Simulation summary

α-cristobalite SiO2(101) with 4.9 single silanols per nm², reaction O-Zr(NMe2)3* + H2S → O-Zr(NMe2)2(SH)* + HNMe2 (co-reactant's ligand exchange; following O-H* + Zr(NMe2)4 → O-Zr(NMe2)3* + HNMe2; the grafted Zr is bonded to one O and one OH of the surface), 1.63 nm² cell; r2SCAN+rVV10 (remark: the starting surface has a lower form); highest occupied level of the slab (before the step, relative to vacuum): -4.99 eV; lowest unoccupied level of the slab (before the step, relative to vacuum): -1.20 eV; change in the cell's outward dipole (at the transition state, from the surface before the step): 0.20 e Å